compound & symmetry & theory & result \\
\hline
Ir$_{3}$Se$_{8}$ & R$\bar{3}$, no. 148 & r²SCAN & formation energy -0.35 eV atom⁻¹ \\
Li$_{5}$Mg$_{2}$Ag$_{5}$ & C2/m, no. 12 & r²SCAN & formation energy -0.16 eV atom⁻¹ \\
ScAl$_{3}$N$_{4}$ & Cm, no. 8 & r²SCAN & phonon thermal conductivity κ$_{ph}$ in the direction where it is highest, from the Boltzmann equation with r2SCAN at room temperature 107.47 W m⁻¹ K⁻¹ \\
PtSeS & P3m1, no. 156 & r2SCAN+D4 & formation energy -0.44 eV atom⁻¹ \\